First-principles data

1. chlorine-terminated m-HfO2(-111) with a Cl surface density of 9.2 nm⁻², reaction Hf* + 4 Cl* + 3 C2H6(g) → Hf vacancy + HfCl(C2H5)3(g) + 3 HCl(g) at a top Hf atom (originally bonded to 4 O and 3 Cl), 1.31 nm² slab cell: ωB97M-V//r2SCAN+rVV10 (remark: r2SCAN+rVV10 missed its lab check on which materials etch; includes the strain of a crowded layer; may include a rearrangement of the surface) overall ΔE per removed atom 8.48 eV
2. Al2O3 (bulk) in R-3c, etch reaction 1/2 Al2O3(s) + 3 HCl(g) + pyridine(g) → AlCl3(py)(g) + 1.5 H2O(g) (py = pyridine): RPBE//r2SCAN+rVV10 (remark: only r2SCAN+rVV10 has a lab check's verdict) overall ΔE per removed atom -0.89 eV